First-principles data

Task: estimate the r2SCAN meta-GGA result for Al substituting for Cu at the metastable form of the coincidence interface of Al-terminated θ-CuAl2(001) with Ta-terminated WC-type TaN(0001) (one antisite atom per 1.08 nm², matched at 3:15 surface cells, rotated by 15°, TaN strained by 0.1% and -3.7%) (remark: this method missed its lab check; an idealized interface, with no sites tried inside the TaN; the clean interface may be only metastable; the fracture surfaces are metastable; a lower, rearranged form on a fracture surface isn't counted; may depend strongly on the coverage; the host has moments that may be an artifact; the conductor would break within itself first).
Answer: Rice–Wang cohesion change ΔW_sep per antisite atom on the TaN fracture surface (negative means embrittling, positive means strengthening) -0.21 eV